Simulation summary

| compound | symmetry | case | method | remark | result |
|---|---|---|---|---|---|
| gas-phase dissociation Ti(SiH3)(NMe2)3⁻ → Ti(NMe2)3 + SiH3⁻ | - | - | ωB97M-V//ωB97X-D3(BJ) | not checked against measurements | E_diss at 0 K 1.89 eV |
| Si-Si bond cleavage by aqueous HF in the Si(OH)3-Si(SiH3)2GeH3 cluster model of SiGe | - | with 3 extra explicit water molecules and 1 M etchant, via an associative route | LC-ωPBE-D3(BJ)/SMD//B3LYP-D4 | this method missed its lab check; in ωB97M-V/SMD it lies below a neighboring minimum, so is no barrier from that side | free energy of the third activated complex (H transfer) relative to the sum of the individual reactant free energies at 25 °C 41.8 kJ mol⁻¹ |
| slab of Ge(110) whose top-layer atoms are each capped with one H | - | etch step (*Ge)(*GeH)2Ge• + PF5(g) → (*Ge)(*GeH)2GeF + PF4(g) (the dangling bond taking F from PF5), 1.36 nm² surface cell | rev-vdW-DF2//r²SCAN+rVV10 | not checked against measurements | reaction energy from separated reactants to separated products 0.56 eV; ΔE (separated reactants → adsorbed products) 0.20 eV; energy required to desorb the volatile reaction product 0.36 eV |
| clean rutile SnO2(110) slab | - | ordered monolayer of the sulfonic acid C8H18O3S (R-SO3H → RSO3* + H*, R = octyl, H* on a surface anion), grafting density 3.11 molecules/nm², 2 per simulation cell | rev-vdW-DF2 | this kind of calculation missed its lab check; sensitive to the slab's thickness; such changes were mostly too negative | coating-induced work function change Δφ from the vacuum level shift under flat-band conditions -1.28 eV |
| reaction Ni(dmap)2* → Ni(dmap)* + dmap* on Al/Ni-terminated NiAl(110) precovered with 1.2 dmap per nm² | - | 1.64 nm² cell, dmap: 1-dimethylamino-2-propoxide | harmonic transition-state theory on rev-vdW-DF2 | this method missed its lab check on clean surfaces' barriers; the layer has a lower arrangement that the search missed; the search may have missed a lower arrangement of the layer; any barrier to entering the layer is left out; may be too fast, as any rise to the separated fragments isn't counted; DFT didn't follow the whole path | log10 of the reactive sticking coefficient at 300 °C, neglecting site blocking by the layer 0.0 |
| extra Ag atom in FSG dielectric (SiOF) (7% F) | - | charge state +1, averaged over cells | RPA on r²SCAN's orbitals | not checked against measurements; the glass is a bond-switching model; from 1 of 3 cells | change from r2SCAN in the barrier to migrate 10 Å from the lowest site -0.05 eV |
| clean NiSi(010) (Pnma setting, b the shortest axis) | - | surface Ni atom (bonded to 4 Si, and to C and Al of the adsorbate; 0.3 Å above the adsorbate-free surface's top heavy atom) beside intact adsorbed AlMe2(OiPr), surface coverage 0.44 nm⁻² | r²SCAN on r²SCAN+rVV10 geometries | the thin slab distorts; the surface is metastable, as it has a lower form; at best metastable, as a reacted form is lower | Bader charge on Ni in the ground state -0.32 e; Bader charge of Ni with the core hole (hole charge included) 0.05 e |
| amorphous Ta72Si18N10 | - | melt-quenched | LDA on PBEsol geometries | a learned potential made the glass | density of states at the Fermi level 0.58 states/(eV atom) |
| amorphous-phase In2O3 | - | O atom (bonded to 4 In; 3.90 Å from the defect) at an O vacancy with one H 3.3 Å away (charge -1; as H on metal; the missing O was bonded to 3 In; the metals nearest to the vacant site are In at 1.4 Å, In at 1.9 Å, In at 2.3 Å, In at 3.1 Å and In at 3.8 Å) | r²SCAN | not checked against measurements; a learned potential made the glass; metals trap two of the electrons, and in HSE06 such forms are almost never as stable as charge +1; without the cell's charged background, about 0.2 eV higher per unit of positive charge; with the core hole its sign may differ | O 1s BE shift (initial state only) vs. mean O BE of the defect-free film 0.30 eV; change in the atom's initial-state O 1s binding energy on introducing the defect 0.06 eV |
| clean (110) face of GaP | - | reaction Mg (adatom) + Ga (top layer) → Mg (top layer) + Ga (adatom) (an adatom's exchange into the top layer), 1.25 nm² surface cell | HSE06-D3(BJ)//r²SCAN+rVV10 | not checked against measurements | activation energy for the back reaction 1.26 eV |
| oxygen interstitial close to the amorphous HfO2/amorphous In2O3 interface | - | d = 6.8 Å from interface 1 (a-In2O3 side), In_1O_2 neighbour shell at q = +2, In_4 at q = -2, E_F = E_V of a-In2O3, O2 molecule reservoir | HISS | one site in one model; the defect moves or rebonds away from this site; not checked against measurements | formation energy (q = +1) -0.89 eV; formation energy (q = 0) 0.68 eV |
| rock-salt magnesia | - | osmium incorporated on the magnesium sublattice, M_tot = 1 μ_B at q = +1, M_tot = 0 μ_B at q = 0 | HISS | such values missed their lab check | emission bandwidth at 0 K for electron capture by a center of charge +1 0.76 eV |
| amorphous Ga-Zn oxide (Ga:Zn = 5:1) | - | O atom (bonded to 2 Ga and 1 Zn; 2.66 Å from the defect) at an O vacancy (charge +2; the missing O was bonded to 3 Ga; nearest metals Ga at 2.2 Å, Ga at 2.5 Å, Ga at 2.6 Å, Ga at 3.1 Å and Zn at 3.1 Å) | r²SCAN | not checked against measurements; a learned potential made the glass; without the cell's charged background, about 0.2 eV higher per unit of positive charge; with the core hole its sign may differ | O 1s BE shift (initial state only) vs. mean O BE of the defect-free film 0.35 eV; change in the atom's initial-state O 1s binding energy on introducing the defect 0.04 eV |
| zinc-blende ZnS | F-43m | Cu migration by the vacancy mechanism, path: the lowest for long-range travel, on Zn's site, paired with a vacancy of Zn, charge -3 | r²SCAN | the pair may not be bound; a rival form or path lies close; not checked against measurements | migration energy E_m at ΔV/V_0 = -1.5% (hydrostatic) 1.181 eV; migration energy E_m at ΔV/V_0 = +1.5% (hydrostatic) 1.197 eV; lowest migration barrier over all orientations under -2% biaxial strain in the (001) plane 1.033 eV; lowest migration barrier over all orientations under +2% biaxial strain in the (001) plane 1.099 eV; E_m under [110] uniaxial stress at -1% strain (most favourable orientation) 1.136 eV; E_m under [110] uniaxial stress at +1% strain (most favourable orientation) 1.172 eV |
| YAl3N4 | Cm | Be on Y's site, an ordered alloy | r²SCAN with HSE06 band edges | this method missed its lab check | highest stable defect charge state 1 e; lowest stable charge state -1 e |
| layered hexagonal phase of GaN containing calcium at 8.33% and zirconium at 8.33% of the cation sites, constrained to stay flat | - | 0% biaxial strain relative to the wurtzite phase's (0001) plane, one Ga40Ca4Zr4N48 SQS cell | DFT-LDA | not checked against measurements | a-axis length 3.239 angstrom; c lattice parameter 4.948 angstrom |